First-principles data

Compound  Case  Theory  Remark  ΔG°(25 °C) [kJ mol⁻¹]
aqueous conversion of [WO2(C4H3O5)(OH)]²⁻ (distorted octahedral, singlet, ligand bound by 1 alcohol O and 2 carboxyl O) to [WO2(C4H3O5)(OH)(H2O)]²⁻ (octahedral, singlet, ligand bound by 1 alcohol O and 1 carboxyl O)  balanced by liquid water; ligand, in any protonation state: L-malate  ωB97M-V/SMD//B3LYP-D4 with no outer waters  not checked against measurements  20.3
aqueous conversion of [Sn(H3SiO4)(OH)(H2O)2] (seesaw, singlet, ligand bound by 1 O, protonated at O ×3) to [Sn(H3SiO4)(OH)(H2O)] (trigonal pyramidal, singlet, ligand bound by 1 O, protonated at O ×3)  balanced by liquid water; ligand, in any protonation state: silicate  r2SCAN-D4/SMD//B3LYP-D4 with no outer waters  not checked against measurements  -4.7